ordered Zr$_{0.2}$Ti$_{0.8}$S$_{2}$ [P$\bar{3}$m1, trigonal]
functional: r2SCAN0
calculated maximum bandgap in the neighbourhood of the Fermi energy: 1.635 eV
calculated highest occupied to lowest unoccupied eigenvalue gap: 1.635 eV

ordered W$_{0.25}$Mo$_{0.75}$S$_{0.25}$Te$_{1.75}$ [P1, triclinic]
functional: hybrid DFT (HSE06)
calculated maximum bandgap in the neighbourhood of the Fermi energy: 1.080 eV
calculated highest occupied to lowest unoccupied eigenvalue gap: 1.080 eV